Computed values

At the HSE level, the (110) face of tetragonal CaLaZn intermetallic (I4mm) (12.7 Å film) shows a work function of 2.89 eV.